Computed values

At the r²SCAN level, the off-centre F_Mo – S_Mo pair in cubic Mo (Im3̄m, cubic) (periodic simulation cell of 108 sites) (remark: not checked against measurements; may include binding to the vacancy beside F; the two sharing one site, which wasn't tried, may be lower; only an order of magnitude, with no vibrational entropy) shows a log₁₀ K_eq for the pairing reaction X + Y ⇌ XY at 100 °C (dilute limit, concentrations normalized per host atom) of 17.1 and a log₁₀ K_eq for the pairing reaction X + Y ⇌ XY at 400 °C (dilute limit, concentrations normalized per host atom) of 9.4.
At the PBEsol on rescaled r2SCAN geometries level, interstitial O paired with W substituting for Al in cubic Al (Fm3̄m, cubic) (periodic simulation cell of 108 sites) (remark: not checked against measurements; may not be converged with the k-mesh; only an order of magnitude, with no vibrational entropy) shows a log₁₀ K_eq for the pairing reaction X + Y ⇌ XY at 100 °C (dilute limit, concentrations normalized per host atom) of 1.9 and a log₁₀ K_eq for the pairing reaction X + Y ⇌ XY at 400 °C (dilute limit, concentrations normalized per host atom) of 1.7.
According to PBEsol on rescaled r2SCAN geometries, the As-O pair (As on Si's site and O off-centre on a vacant Ni site) in NiSi (Pnma) (MnP type structure, 96-site supercell) (remark: not checked against measurements; may include binding to the vacancy beside O; only an order of magnitude, with no vibrational entropy) has a log₁₀ K_eq for the pairing reaction X + Y ⇌ XY at 100 °C (dilute limit, concentrations normalized per host atom) of 7.0 and a log₁₀ K_eq for the pairing reaction X + Y ⇌ XY at 400 °C (dilute limit, concentrations normalized per host atom) of 4.0.
According to r²SCAN, the substitutional Co-Ti pair (both on Cu sites) in cubic Cu (Fm3̄m, cubic) (periodic simulation cell of 108 sites) (remark: not checked against measurements; the functionals find different magnetic states; a lower filling of the d orbitals may be missing; only an order of magnitude, with no vibrational entropy) has a log₁₀ K_eq for the pairing reaction X + Y ⇌ XY at 100 °C (dilute limit, concentrations normalized per host atom) of 3.2 and a log₁₀ K_eq for the pairing reaction X + Y ⇌ XY at 400 °C (dilute limit, concentrations normalized per host atom) of 2.3.